Calculated properties

Formula	Space group	System	Theory	Remark	Result
β-Li$_3$AsO$_4$	-	N-on-O substitution	the study of a defect (r²SCAN+rVV10, against HSE06's band edges)	-	ΔE$_f$ of the defect at midgap under optimal growth conditions for its formation 2.97 eV
hexagonal Ca1 Cd1 F6 Hg1(10$\bar{1}$1) slab	P$\bar{6}$	-	r²SCAN+rVV10	-	surface energy per unit area 0.81 J/m2
Ni3Ga	Pm-3m	(100) surface	r²SCAN	-	surface energy per unit area 2.21 J/m2
monoclinic Au5 Cu3 Pd1 Pt6 Ru6(001) slab	Cm	slab: large	r²SCAN	-	r²SCAN ΔE$_{ads}$(H) -0.07 eV; OOH adsorption energy (r2SCAN) 4.30 eV; ΔE(H*) − ΔE(OOH*) computed with r2SCAN -4.37 eV
trigonal Hg1 Te1(10$\bar{1}$0) slab	P3$_2$21	-	band alignment (HSE06, as a correction to r²SCAN+rVV10)	-	HSE06 limiting barrier height for carriers from InP -0.44 eV; hole barrier height Φ$_h$ from InP (HSE06, most stable facet) -0.44 eV; HSE06 conduction band offset relative to InP for the most stable surface -0.09 eV
orthorhombic Al3 Ba2 Cs1 La4 O22 Ta2 Ti2	Cmcm	-	r²SCAN	-	magnetic moment 0.00 μB/atom
GdPaZr4O12	C2/m	-	r²SCAN	the magnetic order is undecided	maximum local magnetic moment 6.87 Bohr magnetons; saturation magnetisation μ_0M_s 0.39 T; energy advantage of parallel spin alignment over the best alternative arrangement -1 meV per magnetic atom
tetragonal Ge1 Re1 Sb1	P4/nmm	-	GGA-PBEsol	-	V/N 17.8 Å³/atom